CrB-type VB in Cmcm by r2SCAN meta-GGA → resistivity ρ at 300 K 10.1 μΩ cm; vs experimental value: resistivity 35 μΩ cm (293 K)
Rh1 Ta1 in No. 62 by r2SCAN meta-GGA → resistivity ρ at 300 K 46.4 μΩ cm
As1 Ga2 N1 in No. 160, P = 6 GPa by DFT (PBEsol) → resistivity ρ at 300 K 46.4 μΩ cm
Mo5 Y1 in No. 123 by r2SCAN meta-GGA → resistivity ρ at 300 K 16.0 μΩ cm
La1 Ni1 P2 Ru1 in No. 119 by r2SCAN meta-GGA → resistivity ρ at 300 K 140.2 μΩ cm
Mo2AsP in Pmc21 by DFT (PBEsol) → resistivity ρ at 300 K 45.5 μΩ cm
PdNiSi2 in Pmn21 by r2SCAN meta-GGA → resistivity ρ at 300 K 13.7 μΩ cm
Hf2 Si6 Ta1 in No. 21 by DFT (PBEsol) → resistivity ρ at 300 K 13.4 μΩ cm
LaSiAl3 in I4mm, on the lattice of LaGaAl3 by DFT (PBEsol) → resistivity ρ at 300 K 27.5 μΩ cm
Mo1 Zr4 in No. 87, cell parameters taken from Ti4Mo by r2SCAN meta-GGA → resistivity ρ at 300 K 35.3 μΩ cm
YMgAl in Imma by DFT (PBEsol) → resistivity ρ at 300 K 30.5 μΩ cm
B1 C1 Hf2 in No. 129 by r2SCAN meta-GGA → resistivity ρ at 300 K 10.9 μΩ cm
Sc3AuIn2Al3 in P-62m by r2SCAN meta-GGA → resistivity ρ at 300 K 43.3 μΩ cm
Mo2 Nb1 Si8 W1 in No. 123 by DFT (PBEsol) → resistivity ρ at 300 K 21.4 μΩ cm
Ba4 In1 Zn1 in No. 123 by DFT (PBEsol) → resistivity ρ at 300 K 51.1 μΩ cm
Hf1 Ni2 Si2 in No. 139 by DFT (PBEsol) → resistivity ρ at 300 K 12.0 μΩ cm
ordered Ta0.5Nb0.5WC in No. 6 by r2SCAN meta-GGA → resistivity ρ at 300 K 13.7 μΩ cm
Pt1 Ru7 in No. 187 by DFT (PBEsol) → resistivity ρ at 300 K 10.3 μΩ cm
Mo1 Ni1 Ru1 W1 in No. 47 by r2SCAN meta-GGA → resistivity ρ at 300 K 13.7 μΩ cm
Mg6IrAg2 in P-3m1, on the lattice of Mg6IrRh2 by r2SCAN meta-GGA → resistivity ρ at 300 K 6.4 μΩ cm
CaYSb in P4/nmm, on the lattice of CaScSb by DFT (PBEsol) (remark: doubtful) → resistivity ρ at 300 K 148.8 μΩ cm
Cu2SnGeP4 in I-4 by r2SCAN meta-GGA → resistivity ρ at 300 K 31.2 μΩ cm
Al3 La2 Sn1 in No. 25 by DFT (PBEsol) → resistivity ρ at 300 K 43.9 μΩ cm
Ni1 Pt1 W2 in No. 47, cell parameters taken from W2RuPt by DFT (PBEsol) → resistivity ρ at 300 K 33.9 μΩ cm